Computed values

Q: What does r2SCAN+rVV10 give for MgY<sub>3</sub>Ca<sub>3</sub>Se<sub>8</sub> (R-3m)?
A: The absorption of a small sphere in water (400 to 700 nm) is 0.97 μm²/μm³ and the absorption of a small sphere in water (700 to 1350 nm) is 3.4 μm²/μm³.